Q: What does HSE06 hybrid DFT give for B on Al's site next to Li on Al's site in wurtzite AlN [P63mc] (in its lowest form at each charge) (remark: not checked against measurements)?
A: The formation enthalpy change ΔHf of the defect (q = -1, EF = E_VBM) at -1.5% hydrostatic volumetric strain is -127 meV, the formation enthalpy change ΔHf of the defect (q = -1, EF = E_VBM) at +1.5% hydrostatic volumetric strain is 113 meV, the ΔE_form (-2% biaxial strain, (001) plane, q = -1, EF at VBM) is -78 meV, the ΔE_form (+2% biaxial strain, (001) plane, q = -1, EF at VBM) is -48 meV, the ΔE_form (-1% strain, uniaxial stress ∥ [100], q = -1, EF at VBM, most stable orientation) is -20 meV and the ΔE_form (+1% strain, uniaxial stress ∥ [100], q = -1, EF at VBM, most stable orientation) is -28 meV.

Q: What does r2SCAN meta-GGA give for CaF2 [No. 225] (fluorite-type structure, in shear on (001) along [100], other stresses relaxed) (remark: this method missed its lab check; in r2SCAN an instability sets in before the peak)?
A: The ideal shear strength (first maximum of the true stress) is 11.1 GPa and the ideal-strength-to-shear-modulus ratio is 0.315.

Q: What does CCSD(T)//ωB97X-D3(BJ) give for the gas-phase electron-impact dissociative ionization HCOOH + e⁻ → OH⁺ + HCO + 2e⁻ (parent molecule: formic acid)?
A: The thermodynamic threshold energy at 0 K is 17.53 eV.

Q: What does rev-vdW-DF2 on r2SCAN+rVV10 geometries give for one H2O molecule in a-SiC:H with 42 at.% H (modeled as Si40C44H60) (at one cell's bottleneck, in a ring of 9 Si and 9 C atoms, centred 1.53 Å from the nearest atom of the undisturbed glass, closest contact H to H 1.79 Å) (remark: not checked against measurements; the glass is a bond-switching model)?
A: The permeation activation energy EP (maximum along the most favorable pathway through the glass, measured from the free gas) is 1.05 eV and the diffusion energy barrier ΔE_diff (top of the easiest pathway through the glass, with the lowest-energy site as zero) is 1.52 eV.

Task: estimate the r2SCAN-D4//ωB97X-D3(BJ) result for the formation of the RuO⁺/F⁻ ion pair in electron collisions with free RuOF molecules (remark: not checked against measurements; a ground state's spin is unsure).
Answer: thermodynamic threshold energy at 0 K 10.35 eV

Task: estimate the r2SCAN meta-GGA result for Ag_Ge in Ge (net spin 0 μB at charge +1 and 1 μB at charge 0) (remark: the spin is unsure; depends on the cell's size; such values missed their lab check).
Answer: lattice relaxation energy in charge state +1, starting from the relaxed structure of charge state 0 0.02 eV, dimensionless Huang–Rhys coupling constant S for the defect relaxing in charge state +1 from its charge 0 geometry 3.5, effective phonon energy ħΩ in charge state +1, along the +1/0 configuration coordinate 7 meV, lattice relaxation energy in charge state 0, starting from the relaxed structure of charge state +1 0.02 eV, dimensionless Huang–Rhys coupling constant S for the defect relaxing in charge state 0 from its charge +1 geometry 2.8 and effective phonon energy ħΩ in charge state 0, along the +1/0 configuration coordinate 8 meV

Task: estimate the rev-vdW-DF2 result for the reaction of adsorbed RuO3(OH) with adsorbed H to form adsorbed RuO3 and adsorbed H2O on the (110) surface of CsCl-structured RuSi terminated by both Ru and Si (remark: this method missed its lab check; the saddle is only one stage's, and another may be higher; DFT didn't follow the whole path; a reactant or product has no intact minimum).
Answer: activation barrier from reactants adsorbed at infinite separation 1.86 eV

Task: estimate the r2SCAN-D4//PBE0-D3(BJ) result for the gas-phase reaction Al(C2H5)3 → Al(C2H5)2(CH2) + CH3 (remark: not checked against measurements).
Answer: 298 K enthalpy of reaction 309.0 kJ mol⁻¹

Q: What does PBEsol (partly with r2SCAN force constants) + T-matrix and Boltzmann transport give for Sb on Zr's site in monoclinic ZrO2 [P21/c] (charge +1, no free-carrier scattering, 1e20 defects/cm³, averaged over directions) (remark: the same calculation in r2SCAN missed its lab check on dopants that give free carriers; the defect's scattering is probably a little low; the host's anharmonic force constants fit less well than usual)?
A: The κL at 200 K is 13.2 W/(m K), the κL at 400 K is 6.96 W/(m K) and the κL at 600 K is 4.96 W/(m K).

Q: What does LAK on r2SCAN geometries give for a Ga atom (neighbours O at 1.84, 1.87, 1.87 and 1.89 Å; nearest metal Ga at 3.09 Å; 4.93 Å from the defect) at an O vacancy holding one H (charge 0; as H on metal; the missing O was bonded to 3 Ga; nearest metals Ga at 1.9 Å, Ga at 2.0 Å, Ga at 3.0 Å, Ga at 3.0 Å and Ga at 3.0 Å) in amorphous-phase Ga2O3 (remark: not checked against measurements; a learned potential made the glass; the isotropic part lacks core polarization; this form is never the stable one in HSE06)?
A: The ⁶⁹Ga isotropic HFC constant is 159 MHz, the ⁶⁹Ga principal HFCC (smallest in magnitude) is 155 MHz, the principal ⁶⁹Ga hyperfine coupling constant of intermediate magnitude is 155 MHz and the largest-magnitude ⁶⁹Ga A-tensor principal component is 166 MHz.

Task: estimate the HSE06 on r2SCAN geometries result for B on Si's site at the perfect screw dislocation in Si [Fd-3m] (Burgers vector 1/2⟨110⟩, line along ⟨110⟩, core structure: glide set, reconstructed with a double period, one defect per 15.4 Å of line) (remark: not checked against measurements).
Answer: thermodynamically stable defect charge state at the core, midgap Fermi level -1 e and ground-state charge of the defect in bulk material away from the dislocation, EF at the middle of the band gap -1 e

Task: estimate the transition-state theory on r2SCAN+rVV10 result for the reaction [C4H10N]* + HfCl4 → Cl* + [C4H10N]HfCl3 at a full inhibitor layer of butylamine (bound by BuNH2 + OH* → C4H10N* + H2O; 4.2 per nm²), less one molecule per cell, on a-HfO2 (6.7 OH/nm²) (1.19 nm² cell, gas at 10 Pa) (remark: not checked against measurements; from a constrained structure, not a true saddle; one patch of a glass that a learned potential made; the constraint may raise the top; the products lie above the transition state; with estimated vibrations).
Answer: log10 of the forward prefactor in s⁻¹ at 250 °C, with the adsorbed state as the initial state 13.1 and log10(k/s⁻¹) from the adsorbed state at 250 °C 2.7

Q: What does HSE06 on r2SCAN geometries give for an In atom (neighbours O at 2.11, 2.15, 2.18, 2.21, 2.21 and 2.24 Å; nearest metal Ga at 2.94 Å; 4.65 Å from the defect) at an O vacancy (charge +1; the missing O was bonded to 2 Ga and 3 Zn; nearest metals Ga at 1.6 Å, Zn at 2.3 Å, Zn at 2.4 Å, Ga at 2.4 Å and Zn at 2.4 Å) in amorphous InGaZnO4 of low density (5.53 g/cm³) (remark: not checked against measurements; a learned potential made the glass; this method's Ga and In couplings were 30 to 70% too small in two measured radicals; the isotropic part lacks core polarization; this form is never the stable one in HSE06)?
A: The ¹¹⁵In isotropic hyperfine coupling constant is 82.6 MHz, the smallest-magnitude principal value of the ¹¹⁵In hyperfine tensor is 80.4 MHz, the principal hyperfine parameter Aii of ¹¹⁵In (second largest in magnitude) is 80.8 MHz and the largest-magnitude eigenvalue of the In-115 hyperfine matrix is 86.5 MHz.

Task: estimate the rev-vdW-DF2 result for SiF3CH3 adsorbed on Si-terminated PtSi(011) (axes b < a < c).
Answer: ZPE change on adsorption 0.01 eV, Bader charge on the adsorbate (net) -0.06 e, work function shift on adsorption at 1 adsorbate per 1.58 nm² 0.05 eV and harmonic ν_max of the adsorbate 3035 cm^-1

Q: What does r2SCAN + Boltzmann transport with a constant mean free path give for orthorhombic PdGe (r2SCAN structure, axes b < a < c) (remark: this method missed its lab check; the bands' parts of the mean Hall coefficient nearly cancel, so unequal scattering could change even its sign)?
A: The apparent carrier conc. n_Hall at 295 K (from magnitude of avg. RH) is 5.19 ×10²² cm⁻³ and the Hall mobility μH at 295 K per nanometer of mean free path is 0.790 cm²/(V s).

Q: What does r2SCAN with HSE06 band edges give for Ru_i in A-type La2O3 (remark: a lower state may be missing; a further charge may be stable; a charge may not be stable; the carriers may be the host's own)?
A: The most positive stable charge is 6 e.

Q: What does r2SCAN+rVV10//rev-vdW-DF2 give for SiHI(ads) → SiH(ads) + I(ads) on CoSi(100) with mixed Co/Si termination (remark: the same calculation in rev-vdW-DF2 missed its lab check; a bond is so stretched that an adsorbate may be little more than its pieces; the slab's lower magnetic state isn't used; the top lies below the separated reactants or products)?
A: The activation energy from the adsorbed reactant is 0.20 eV.

Q: What does ωB97M-V/SMD//B3LYP-D4 give for the first intermediate in the aqueous cleavage of the In-As bond of InCl2(H2O)-AsH2 (a cluster model of InAs) by H3PO4 (3 further explicit waters, etchant at 1 mol/L, a path on which the metal first binds the new group; at this point: with the bond whole and a new group other than water on the metal)?
A: The In–As(leaving group) Wiberg bond index is 0.95, the intrinsic atomic orbital partial charge on the central indium atom is 1.02 e and the charge of the departing As atom in the intrinsic atomic orbital basis is -0.12 e.

Q: What does rev-vdW-DF2 give for interstitial F in the Cu(111) subsurface (2.0 F atoms/nm², most stable site 2.15 to 4.3 Å deep)?
A: The maximum relaxation distance of any host atom is 0.74 angstrom and the lattice distortion energy of the host is 1.73 eV.

Q: What does HSE06-D3(BJ)//r2SCAN+rVV10 give for the reaction 2 P (top layer) → P2(g) + a dimer vacancy (desorption of a group V dimer) at the two atoms of one dimer (bare P and bare P) on clean P-terminated Ge(001)-(2×1) (2.56 nm² cell) (remark: not checked against measurements; for the first to leave a perfect terrace; no saddle was found)?
A: The ΔE‡ is 4.93 eV.

Q: What does ωB97X-D3(BJ) give for gaseous GeH2(tBu)⁺ (singlet, cation of: (tert-butyl)dihydridogermanium)?
A: The q_Hirshfeld(Ge) is 0.61 e, the Hirshfeld charge on each terminal H atom bonded to the central Ge is 0.01 e and the net Hirshfeld charge on the tert-butyl fragment is 0.36 e.

Q: What does HSE06 ΔSCF on r2SCAN+rVV10 geometries give for a C atom (in C3H7Cl2HfO; bonded to 3 H and C; one of 2 alike) of the adsorbed product of the step O-HfCl3* + iPrOH → O-HfCl2(OiPr)* + HCl (earlier: HfCl4 binds at O-H and loses Cl as HCl) on α-cristobalite SiO2(101) with 4.9 single silanols per nm² (coverage 0.61 per nm²) (remark: not checked against measurements; the product may have lower forms)?
A: The core-level C 1s binding-energy shift (relative to C bonded to 3 H and C in gaseous iPrOH) is -0.57 eV.

Q: What does r2SCAN meta-GGA give for Y on Ir's site at the top of the slip by 1/6[11-2] on (111) in Ir [Fm-3m] (remark: not checked against measurements)?
A: The segregation energy at the site closest to the fault plane (negative = bound) is -0.484 eV and the change in fault energy per 1% of sites, estimated for a dilute random solid solution is -28.9 mJ/m².

Q: What does ωB97M-V without VV10//ωB97X-D3(BJ) give for gaseous AlCl2(SH) (name: dichloro(sulfanyl)aluminium) (remark: not checked against measurements)?
A: The average static electronic dipole polarizability is 10.8 Å3.